Calculated properties

Compound, Space group, Case, Functional, Remark, Result, experiment
Al5AsSb4, Imm2, -, PET-OMAD-S+D3(BJ) (machine-learned potential), -, lowest optical phonon at the zone centre (negative if imaginary) 50.68 cm⁻¹; mean lattice thermal conductivity at 300 K 22.83 W/(m K); mean lattice thermal conductivity at 300 K with a single isotope of each element 23.12 W/(m K), -
In2Ga2Al2SbAs5, "P1, No. 1", -, HSE06, -, formation energy -0.43 eV per atom, -
lutetium scandium nitride LuSc3N4, "P-6m2, No. 187", -, MS2, -, formation energy -1.86 eV per atom, -
CaIrO3-type MgGeO3, -, "+2.25% uniaxial deformation along [010], cell otherwise fixed", r2SCAN, -, lowest optical phonon at the zone centre (negative if imaginary) 104.2 cm⁻¹; mean electronic relative permittivity 3.667; long-wavelength refractive index (mean over directions) 1.915, "unstrained MgGeO3 (phase not stated): refractive index 1.759 (at 589 nm, greatest principal value)"
W-Sn compound WSn2, "I4/mcm, No. 140", -, r2SCAN, -, resistivity from phonons at 300 K (in the basal plane) 19.18 μΩ cm; resistivity from phonons at 300 K (along c) 25.71 μΩ cm; electron-phonon coupling constant λ 0.179; electrons' mean free path at 300 K 12.14 nm, -
LaY3Se8, Cm, -, PET-OMAD-S+D3(BJ) (machine-learned potential), -, bulk modulus 59 GPa, -
Sr2TeI2, P-3m1, -, HSE06+D3, without LO-TO splitting, highest zone-center phonon 151 cm⁻¹, -
TiPt2Se4Te2, P-3m1, +1% uniaxial strain along [11-20], r2SCAN+D3(BJ), -, lattice constant a 3.791 Å; lattice constant c 16.52 Å; density 8.098 g/cm³; mean distance to the nearest neighbour 2.583 Å; shortest distance from Pt to its first shell of neighbours 2.545 Å; longest distance from Pt to its first shell of neighbours 2.629 Å, -